Computed values

Formula, Space group, Method, Remark, Energy of mixing from In3P2As and Al3P2As in the Cm structure [meV/atom]
monoclinic Al₃In₃P₄As₂, "Cm, No. 8", PBE+D3(BJ)+SOC, doubtful: it includes the strain energy of another functional's geometry, 16.45
AlIn2P2As, Cm, r2SCAN+D3(BJ), doubtful: it includes the strain energy of another functional's geometry, 14.85